DFT results

At the r²SCAN level, BaC₃F (P-3m1) shows a G of 65 GPa and a Young's modulus (Y) of 164 GPa.
At the r²SCAN level, orthorhombic beryllium silicon nitride (temperature: 300) shows a c-axis κ_lat at 300 K from first-principles Boltzmann transport (r²SCAN) of 147.90 W m-1 K-1.
According to r2SCANh, Rb₄Hf₄Ge₃O₁₆ (R3m) has an ion-clamped dielectric constant of 2.43, a lowest optical phonon frequency at Γ of 10 1/cm and a maximum phonon frequency ω_max at Γ (with NAC) of 871 1/cm.
At the r²SCAN level, ZrSn₂O₆(1 1 0) (Pbcn) shows a surface formation energy of 1.60 J m-2.
According to Boltzmann equation in r2SCAN, CuHg₂InTe₄ (I-42m) (temperature: 300) (remark: without scattering by electrons) has a directionally averaged lattice thermal conductivity κ_L at 300 K from the r2SCAN phonon BTE of 1.45 W m-1 K-1, a 300 K lattice thermal conductivity (LTC) in the lowest-κ direction from r2SCAN Boltzmann transport calculations of 1.09 W m-1 K-1 and a lattice thermal conductivity anisotropy ratio κ_max/κ_min at 300 K (BTE, r2SCAN) of 1.49.
At the r²SCAN level, the (10-10) surface of Tl4(TeO3)3 (R3) (remark: perhaps lowered by a distortion) shows a surface formation energy of 0.26 J m-2.
According to r2SCAN+U, aluminum orthovanadate (AlVO₄) (Cmcm) (temperature: 300) has a c-axis lattice thermal conductivity at 300 K from the Boltzmann transport equation with r2SCAN+U of 19.80 W m-1 K-1.
According to r²SCAN, Zr₃NbN₄(1 0 0) (Pm-3m) has a surface formation energy of 1.55 J m-2.
At the r²SCAN level, Ti₁₀Ta₅C₁₂ (P31m) shows a calculated density of 8.29 g/cm^3, an E_hull (compound itself excluded from the hull) of 18 meV/atom, an atomization energy per atom of 7.51 eV per atom and a N(E_F) of 0.128 per eV per atom.
At the r²SCAN level, CuGa₆AsS₅ (P31m) shows a calculated density of 4.11 g/cm^3 and an atomization energy per atom of 3.53 eV per atom.
At the r²SCAN level, Li₂CuBi (F-43m) shows an atomic volume of 17.0 A^3/atom.
According to r2SCAN+rVV10, BaBe₁₁As₂P₆ (I-4m2) has a calculated density of 3.25 g/cm^3, an atomization energy per atom of 4.04 eV per atom and a N(E_F) of 0.005 per eV per atom.
At the HSE06 level, BaLaAlGeO₆ (F-43m) shows an enthalpy of formation of -2.79 eV per atom.
At the r²SCAN level, Ba3Al2Si3 (R32) shows a principal component of the electric field gradient at the aluminum nucleus of 3.21 10²¹ V/m², an EFG asymmetry parameter η at Al of 0.00 and a NQCC of ²⁷Al of 11.37 MHz.
According to Ziman's formula (on r2SCAN's electron-phonon coupling, with PBEsol's spin-orbit correction), LuScSb₂ (R-3m) (spin-orbit: if heavy) has a temperature coefficient of the phonon-limited resistivity at 300 K (r2SCAN, with any spin-orbit correction) of 0.363 % per K.
At the PBEsol level, Ti₃Te₂ (I4/mmm) shows an atomic volume of 21.0 A^3/atom.